[transition-state theory on r2SCAN+rVV10] clean Co(0001), reaction CoCp(CO)2 → Co(C5H5)(CO)* + CO* (CoCp(CO)2 = dicarbonyl(cyclopentadienyl)cobalt) at a full inhibitor layer of (dimethylamino)trimethylsilane (bound by SiMe3(NMe2) → SiC5H14N* + ½ H2; 2.0 per nm²), 1.47 nm² supercell, gas pressure 10 Pa (remark: not checked against measurements; from a constrained structure, not a true saddle; with estimated vibrations): Arrhenius activation energy of the reaction from the adsorbed state (250 °C) = 0.25 eV, log10 of the prefactor of the reaction from the adsorbed state in s⁻¹ (250 °C) = 13.1, log10 of the rate constant of the reaction from the adsorbed state in s⁻¹ (250 °C) = 10.7, log10 of the reverse rate constant in s⁻¹ (250 °C) = 8.7, log10 of the forward rate per site in s⁻¹, ignoring the reverse reaction (250 °C) = 4.2
[transition-state theory on ωB97M-V//r2SCAN+rVV10] amorphous SiO2 with 4.1 OH per nm², carrying the product of O-H* + Ru(acac)2(CO)2 → O-Ru(acac)(CO)2* + Hacac, reaction Ru(acac)(CO)2* + H2 → RuH(CO)2* + Hacac, 1.45 nm² supercell, gas pressure 10 Pa (remark: not checked against measurements; one patch of a glass that a learned potential made; the precursor's own reaction is doubtful; the slab has a lower form): Arrhenius activation energy of the reaction from the adsorbed state (250 °C) = 0.90 eV, log10 of the rate constant of the reaction from the adsorbed state in s⁻¹ (250 °C) = 3.5, log10 of the reverse rate constant in s⁻¹ (250 °C) = 2.8, Arrhenius activation energy of desorption of the gaseous product (250 °C) = 1.59 eV, log10 of the rate constant of desorption of the gaseous product in s⁻¹ (250 °C) = 3.1, log10 of the reaction probability per collision (250 °C) = -5.6
[transition-state theory on optB88-vdW//r2SCAN+rVV10] amorphous HfO2 with 6.7×10¹⁴ OH/cm², reaction Hf(NMe2)4 → HfC8H24N4(H)* (in which the surface's O-H bond parts, with what it took from the surface in brackets; Hf(NMe2)4 = tetrakis(dimethylamido)hafnium) at a full inhibitor layer of p-toluidine (bound by toluidine + OH* → C7H8N* + H2O; 4.2 per nm²), less one molecule per cell,, 1.19 nm² supercell, gas pressure 10 Pa (remark: not checked against measurements; one patch of a glass that a learned potential made; with estimated vibrations): Arrhenius activation energy of the reaction from the adsorbed state (250 °C) = 0.58 eV, log10 of the rate constant of the reaction from the adsorbed state in s⁻¹ (250 °C) = 3.5, log10 of the reverse rate constant in s⁻¹ (250 °C) = 9.7, log10 of the forward rate per site in s⁻¹, ignoring the reverse reaction (250 °C) = -1.3
[transition-state theory on r2SCAN+rVV10] clean Ru(0001), reaction [C4H7O]* + HfI4 → I* + [C4H7O]HfI3* at a full inhibitor layer of butanal (bound by butanal → C4H7O* + ½ H2; 3.8 per nm²), 1.57 nm² supercell, gas pressure 10 Pa (remark: not checked against measurements; from a constrained structure, not a true saddle; the top may be a constrained point on the way into the layer; with estimated vibrations): Arrhenius activation energy of the reaction from the adsorbed state (250 °C) = 0.28 eV, log10 of the prefactor of the reaction from the adsorbed state in s⁻¹ (250 °C) = 12.4, log10 of the reverse rate constant in s⁻¹ (250 °C) = -0.8, log10 of the forward rate per site in s⁻¹, ignoring the reverse reaction (250 °C) = 0.8
[transition-state theory on r2SCAN+rVV10] clean Cu(111), reaction HfCp(OMe)3 → Hf(C5H5)(OMe)2* + OMe* (HfCp(OMe)3 = (cyclopentadienyl)trimethoxohafnium) at a full inhibitor layer of acetic acid (bound by AcOH → C2H3O2* + ½ H2; 6.7 per nm²), less one molecule per cell,, 1.48 nm² supercell, gas pressure 10 Pa (remark: not checked against measurements; the inhibitors move aside, over an unknown barrier; with estimated vibrations): Arrhenius activation energy of the reaction from the adsorbed state (250 °C) = 0.84 eV, log10 of the prefactor of the reaction from the adsorbed state in s⁻¹ (250 °C) = 10.5, log10 of the rate constant of the reaction from the adsorbed state in s⁻¹ (250 °C) = 2.4, log10 of the reverse rate constant in s⁻¹ (250 °C) = 3.1, log10 of the forward rate per site in s⁻¹, ignoring the reverse reaction (250 °C) = -5.0
[transition-state theory on rev-vdW-DF2//r2SCAN+rVV10] bare NiAl(110), reaction BuSH → SBu* + H* (by S-H scission; BuSH = butanethiol), 0.92 nm² cell, gas at 10 Pa (remark: this method missed its lab check on sticking probabilities; an unconfirmed saddle; with estimated vibrations): Arrhenius activation energy of the reaction from the adsorbed state (250 °C) = 0.22 eV, log10 of the rate constant of the reaction from the adsorbed state in s⁻¹ (250 °C) = 10.8, log10 of the reverse rate constant in s⁻¹ (250 °C) = 2.8, log10 of the reaction probability per collision (250 °C) = -0.2
[transition-state theory on rev-vdW-DF2//r2SCAN+rVV10] clean W(110), reaction HfCl4 → HfCl3* + Cl* at a full inhibitor layer of pinacolborane (bound by HBpin → BC6H12O2* + ½ H2; 2.7 per nm²), 1.48 nm² supercell, gas pressure 10 Pa (remark: not checked against measurements; from a constrained structure, not a true saddle; the inhibitors move aside, over an unknown barrier; the top may be a constrained point on the way into the layer; with estimated vibrations): Arrhenius activation energy of the reaction from the adsorbed state (250 °C) = 1.06 eV, log10 of the rate constant of the reaction from the adsorbed state in s⁻¹ (250 °C) = 1.4, log10 of the reverse rate constant in s⁻¹ (250 °C) = 3.8, log10 of the forward rate per site in s⁻¹, ignoring the reverse reaction (250 °C) = -8.3
[transition-state theory on HSE06-D3(BJ)//r2SCAN+rVV10] amorphous Al2O3 with 7.2 F per nm², reaction Ru(EtCp)2 → Ru(EtCp)* + EtCp* (Ru(EtCp)2 = bis(ethylcyclopentadienyl)ruthenium), 1.11 nm² cell, gas at 10 Pa (remark: r2SCAN+rVV10 missed its lab check on sticking probabilities; an unconfirmed saddle; crowded by its periodic images; one patch of a glass that a learned potential made; the saddle may be that of another motion; the slab has a lower form; with estimated vibrations): Arrhenius activation energy of the reaction from the adsorbed state (250 °C) = 3.60 eV, log10 of the rate constant of the reaction from the adsorbed state in s⁻¹ (250 °C) = -21.8, log10 of the reverse rate constant in s⁻¹ (250 °C) = 8.7, log10 of the forward rate per site in s⁻¹, ignoring the reverse reaction (250 °C) = -23.2
[transition-state theory on rev-vdW-DF2//r2SCAN+rVV10] (111)-oriented TiN terminated by a full monolayer of NH instead of the next plane of nitrogen, reaction N-H* + MoOCl4 → N-MoOCl3* + HCl, 0.93 nm² supercell, gas pressure 10 Pa (remark: this method missed its lab check on sticking probabilities; crowded by its periodic images; its electronic state is in doubt; the adsorbed molecule is an ion; the path was followed in a higher electronic state; the saddle may be that of another motion): Arrhenius activation energy of the reaction from the adsorbed state (250 °C) = 2.11 eV, log10 of the rate constant of the reaction from the adsorbed state in s⁻¹ (250 °C) = -6.3
[transition-state theory on rev-vdW-DF2//r2SCAN+rVV10] amorphous MoO3 with 4.1 OH/nm² (model of the native oxide on Mo), reaction Ru(EtCp)2 → C14H17Ru* + H* (by C-H scission; Ru(EtCp)2 = bis(ethylcyclopentadienyl)ruthenium) at a full inhibitor layer of bis(dimethylamino)dimethylsilane (bound by SiMe2(NMe2)2 + H* → SiC4H12N* + C2H7N; 2.0 per nm²), less one molecule per cell,, 1.46 nm² supercell, gas pressure 10 Pa (remark: not checked against measurements; from a constrained structure, not a true saddle; one patch of a glass that a learned potential made; the adsorbed precursor is ionized, so this holds only at about one per cell; with estimated vibrations): Arrhenius activation energy of the reaction from the adsorbed state (250 °C) = 1.38 eV, log10 of the rate constant of the reaction from the adsorbed state in s⁻¹ (250 °C) = 0.3, log10 of the forward rate per site in s⁻¹, ignoring the reverse reaction (250 °C) = -6.6
[transition-state theory on r2SCAN+rVV10] amorphous Si3N4 with 4.3 NH2 and 4.3 NH per 100 Å² of surface, reaction N-H* + MoO2Cl2 → N-MoO2Cl* + HCl at a full inhibitor layer of octylphosphonic acid (bound by OctPO3H2 + NH2* → PC8H18O3* + NH3; 4.3 per nm²), 1.16 nm² supercell, gas pressure 10 Pa (remark: not checked against measurements; from a constrained structure, not a true saddle; its edge-sharing tetrahedra may be unusually reactive; one patch of a glass that a learned potential made; other bonds change too; the slab has a lower form; the true top may be higher; with estimated vibrations): Arrhenius activation energy of the reaction from the adsorbed state (400 °C) = 1.58 eV, log10 of the prefactor of the reaction from the adsorbed state in s⁻¹ (400 °C) = 12.4, log10 of the rate constant of the reaction from the adsorbed state in s⁻¹ (400 °C) = 0.5, log10 of the reaction probability per collision (400 °C) = -14.1
[transition-state theory on rev-vdW-DF2//r2SCAN+rVV10] Si0.5Ge0.5(100) with OH on each dimer's Si and H on its Ge, on alternate sides of the row, reaction O-H* + Ru(EtCp)2 → O-Ru(EtCp)* + EtCpH (Ru(EtCp)2 = bis(ethylcyclopentadienyl)ruthenium) at a full inhibitor layer of (dimethylamino)trimethylsilane (bound by SiMe3(NMe2) + H* → SiC3H9* + C2H7N; 3.3 per nm²), less one molecule per cell,, 1.22 nm² supercell, gas pressure 10 Pa (remark: not checked against measurements; one random arrangement of the alloy; with estimated vibrations): Arrhenius activation energy of the reaction from the adsorbed state (250 °C) = 2.20 eV, log10 of the rate constant of the reaction from the adsorbed state in s⁻¹ (250 °C) = -8.8, log10 of the reverse rate constant in s⁻¹ (250 °C) = 12.8, log10 of the reaction probability per collision (250 °C) = -20.0
[transition-state theory on rev-vdW-DF2//r2SCAN+rVV10] (3 NH2 + 1 NH3) per 4 top Al atoms on AlN(0001), reaction Mo(PhEt)2 → Mo(PhEt)* + PhEt (Mo(PhEt)2 = bis(ethylbenzene)molybdenum), 1.00 nm² supercell, gas pressure 10 Pa (remark: this method missed its lab check on sticking probabilities; a higher saddle may lie on the way; a lower path may exist; an unconfirmed saddle; from a constrained structure, not a true saddle; the polar slab has an unscreened field): Arrhenius activation energy of the reaction from the adsorbed state (250 °C) = 1.97 eV, log10 of the rate constant of the reaction from the adsorbed state in s⁻¹ (250 °C) = -4.7
[transition-state theory on r2SCAN+rVV10] unpassivated (111)-oriented CoSi2 with a terminal Si-Co-Si trilayer, reaction Ru(tmm)(CO)3 → Ru(tmm)(CO)2* + CO* (Ru(tmm)(CO)3 = tricarbonyl(trimethylenemethane)ruthenium) at a full inhibitor layer of (dimethylamino)trimethylsilane (bound by SiMe3(NMe2) → SiC5H14N* + H*; 2.7 per nm²), less one molecule per cell,, 1.10 nm² supercell, gas pressure 10 Pa (remark: not checked against measurements; from a constrained structure, not a true saddle; the top may be a constrained point on the way into the layer; with estimated vibrations): Arrhenius activation energy of the reaction from the adsorbed state (250 °C) = 1.07 eV, log10 of the prefactor of the reaction from the adsorbed state in s⁻¹ (250 °C) = 12.1, log10 of the rate constant of the reaction from the adsorbed state in s⁻¹ (250 °C) = 1.8, log10 of the reverse rate constant in s⁻¹ (250 °C) = -8.4, log10 of the reaction probability per collision (250 °C) = -10.1
[transition-state theory on ωB97M-V//r2SCAN+rVV10] amorphous TiO2 with 4.1 OH per nm², carrying the product of O-H* + Ru(chd)(CO)3 → O-Ru(CO)3(chd·H)*, reaction Ru(CO)3(chd·H)* + H2 → RuH(CO)3* + chd·H2, 1.46 nm² cell, gas at 10 Pa (remark: not checked against measurements; one patch of a glass that a learned potential made): Arrhenius activation energy of the reaction from the adsorbed state (250 °C) = 1.00 eV, log10 of the rate constant of the reaction from the adsorbed state in s⁻¹ (250 °C) = 2.5, log10 of the reverse rate constant in s⁻¹ (250 °C) = 5.1, Arrhenius activation energy of desorption of the gaseous product (250 °C) = 0.86 eV, log10 of the rate constant of desorption of the gaseous product in s⁻¹ (250 °C) = 8.5, log10 of the reaction probability per collision (250 °C) = -10.9
[transition-state theory on r2SCAN+rVV10] clean Mo(110), reaction MoF6 → MoF4* + F* + F* at a full inhibitor layer of butylphosphonic acid (bound by BuPO3H2 → PC4H10O3* + ½ H2; 5.9 per nm²), 1.54 nm² supercell, gas pressure 10 Pa (remark: not checked against measurements; a higher saddle may lie on the way; an inhibitor lifts off the surface, over an unknown barrier; each molecule is taken to wait as the bound ion; from a constrained structure, not a true saddle; includes a rearrangement of the surface; the adsorbed precursor is ionized, so this holds only at about one per cell; the inhibitors move aside, over an unknown barrier; the top may be a constrained point on the way into the layer; with estimated vibrations): Arrhenius activation energy of the reaction from the adsorbed state (400 °C) = 2.51 eV, log10 of the prefactor of the reaction from the adsorbed state in s⁻¹ (400 °C) = 12.3, log10 of the rate constant of the reaction from the adsorbed state in s⁻¹ (400 °C) = -6.4, log10 of the forward rate per site in s⁻¹, ignoring the reverse reaction (400 °C) = -7.4